{"compound": "Na6Cu9(PO4)8", "space_group": "P-1, triclinic", "method": "r²SCAN+U", "modulus of rigidity (G) [GPa]": 38, "elastic modulus [GPa]": 96}